Computed values

At the CCSD(T)//ωB97X-D3(BJ) level, the gas-phase ion-pair formation e⁻ + SiMe(NH2)2 → SiMe(NH2)⁺ + NH2⁻ + e⁻ (remark: not checked against measurements) shows a thermochemical threshold energy at 0 K of 10.01 eV.

According to ωB97M-V/SMD//B3LYP-D4, the aqueous cleavage of the Si-O bond of Si(OH)3-OHf(OH)3 (a cluster model of a silicate of Hf) by water (helped by H3PO4) (3 further explicit waters, etchant at 1 mol/L, associative path) (remark: this method missed its lab check; includes the metal's uptake of water; the metal may hold too few waters; forms with a further bridge, which can be much lower, were left out) has a Gibbs energy of the reactant complex relative to the separated reactants (25 °C) of -81.0 kJ/mol, a Gibbs energy of the first transition state relative to the separated reactants (Si-O forms and H transfer, 25 °C) of 3.9 kJ/mol, a Gibbs energy of the first intermediate relative to the separated reactants (adduct, 25 °C) of -1.8 kJ/mol, a Gibbs energy of the second transition state relative to the separated reactants (H transfer, 25 °C) of 5.6 kJ/mol, a Gibbs energy of the second intermediate relative to the separated reactants (adduct, 25 °C) of 0.8 kJ/mol and a Gibbs energy of the product complex relative to the separated reactants (25 °C) of -73.1 kJ/mol.

At the rev-vdW-DF2 level, an ordered monolayer of the alcohol C12H26O (R-OH → RO* + H*, R = dodecyl, H* on a surface anion) on bare anatase TiO2(101) (2.58 molecules per nm², 1 per cell) (remark: this kind of calculation missed its lab check; such tilts were far too large; protons moved, so the layer isn't quite the equation's product) shows a tilt of the tails from the surface normal of 64 degrees.

At the optB88-vdW//rev-vdW-DF2 level, adsorbed CO2 on Al/Ir-terminated IrAl(110) (remark: the same calculation in rev-vdW-DF2 missed its lab check on binding energies) shows a harmonic free energy of adsorption at 10 Pa (200 °C) of 0.67 eV, a harmonic free energy of adsorption at 10 Pa (300 °C) of 0.93 eV and a harmonic free energy of adsorption at 10 Pa (400 °C) of 1.18 eV.

According to rev-vdW-DF2//r2SCAN+rVV10, the reaction GeH4(g) → GeH3* + H* (dissociative adsorption) at the two atoms of one dimer (bare Si and bare Si) on bare Si(001)-2×1 surface with one Sb atom occupying the closest equivalent top-layer position that has no bond to the site (surface cell area 2.36 nm²) (remark: r2SCAN+rVV10 missed its lab check on barriers) has an activation barrier (from the adsorbed state) of 0.36 eV, a transition-state energy (relative to the separated reactants) of -0.01 eV and a reverse barrier of 2.22 eV.

According to r2SCAN ΔSCF on r2SCAN+rVV10 geometries, a Cl atom (bonded to Hf; accepting an H bond from O; Cl-Hf 2.41 Å; one of 2 alike) of intact adsorbed HfCl4 on α-cristobalite SiO2(101) surface with 4.9 single silanol groups per nm² (surface concentration Γ = 0.61 nm⁻²) (remark: not checked against measurements) has a core-level Cl 2p3/2 binding-energy shift (relative to Cl bonded to Hf in gaseous HfCl4) of -1.71 eV, an initial-state part of the Cl 2p3/2 shift (relative to Cl bonded to Hf in gaseous HfCl4) of -0.89 eV and a final-state (screening) part of the Cl 2p3/2 shift (relative to Cl bonded to Hf in gaseous HfCl4) of -0.82 eV.

According to r2SCAN meta-GGA, an O atom (bonded to 2 In and 1 Ga; 3.45 Å from the defect) at interstitial H (charge -1; as a hydroxyl; nearest metals In at 2.6 Å, Zn at 2.6 Å, Ga at 2.7 Å, In at 2.7 Å and In at 2.7 Å) in amorphous-phase InGaZnO4 (remark: such values missed their lab check; a learned potential made the glass; metals trap two of the electrons, and in HSE06 such forms are almost never as stable as charge +1) has a quadrupole coupling C_Q of ¹⁷O of 6.04 MHz and a field-gradient asymmetry η of 0.46.

At the ωB97X-D3(BJ) level, the product complex of the gas-phase ligand exchange Pt(CH3)2(CO)2 + BH3 → PtH(CH3)(CO)2 + BH2CH3 (singlet) shows an entropy at 298 K and 1 bar relative to the separated reactants of -159.3 J/(mol K), a Pt-B distance (additional bond between the two reactants) of 2.30 Å, a Pt-B Mayer bond order (additional bond between the two reactants) of 0.24, a Pt-H distance (additional bond between the two reactants) of 1.87 Å, a Pt-H Mayer bond order (additional bond between the two reactants) of 0.31 and a total Hirshfeld charge on the first reactant's atoms of 0.26 e.